At the DFT-HSE06 level, orthorhombic vanadium nickel silicide (VNiSi) in Pnma, #62 shows a calculated band gap of 0.00 eV.
Experimentally, unstrained CdO (Fm-3m) has an optical gap of 2.5 eV. According to DFT (LDA), cubic cadmium oxide (CdO) in Fm-3m, #225 (on the lattice of CaO) has a calculated band gap of 0.00 eV.
According to HSE06+D3, rhombohedral titanium tin platinum sulfide (TiSnPtS6) in R3, #146 (+2% biaxial strain in the (0001) plane) has a calculated band gap of 1.29 eV.
At the DFT-r2SCAN level, monoclinic Sc5LuSiSe3S2 in Cm, #8 shows a calculated band gap of 0.00 eV.
According to HSE06+D3(BJ), rhombohedral Ag2TeCl6 in R-3, #148 (-1% biaxial strain in the (11-20) plane) has a calculated band gap of 3.44 eV.
According to TM, hexagonal BaMgAu intermetallic in P-62m, #189 (+1.5% uniaxial strain along [11-20]) has a calculated band gap of 0.00 eV.
At the DFT-HSE06 level, tetragonal gold indium sulfide (AuInS2) in P42/m, #84 (+0.5% biaxial strain in the (001) plane) shows a calculated band gap of 3.74 eV.
At the DFT-PBEsol level, tetragonal gold silver silicide (Au4Ag4Si) in I4/mmm, #139 shows a calculated band gap of 0.00 eV.
At the LAK level, CrRhNi2 in F222 (-1.2% biaxial strain in the (001) plane) shows a calculated band gap of 0.00 eV.
According to GW (G0W0 from r²SCAN), rhombohedral lithium gold chloride (LiAuCl2) in R-3m, #166 has a calculated band gap of 5.25 eV.
At the DFT-PBEsol level, orthorhombic GaAlLi2K4P4 in I222, #23 (at 6 GPa) shows a calculated band gap of 1.85 eV.
According to DFT (LDA), cubic NbV4Rh intermetallic in F-43m, #216 has a calculated band gap of 0.00 eV.
According to HSE06+D3(BJ), monoclinic Al3BN2Sb2 in Pm, #6 (on the lattice of Ga3BN2Sb2) has a calculated band gap of 0.00 eV.
At the DFT-r2SCAN level, tetragonal MgPdGa intermetallic in I4mm, #107 shows a calculated band gap of 0.00 eV.
At the DFT-r2SCAN level, rhombohedral TiW2Mo4Al intermetallic in R3m, #160 (R3m order with 75% unlike pairs) shows a calculated band gap of 0.00 eV.
At the DFT-HSE06 level, orthorhombic platinum nickel boride (PtNi7B4) in Cmm2, #35 shows a calculated band gap of 0.00 eV.